| Compound | Symmetry | Case | Method | Result |
|---|---|---|---|---|
| B2 C2 Li1 Na1 | P-6m2, No. 187 | +3% uniaxial deformation along [0001], cell otherwise fixed | DFT (r2SCAN) | energy relative to the unstrained structure 4.840 meV atom⁻¹; longitudinal stress in uniaxial tension (+) or compression (−) 6.148 GPa |
| Pb1 Se4 Zn2 | I-4, No. 82 | - | PBE0 | calculated lowest direct bandgap 1.430 eV |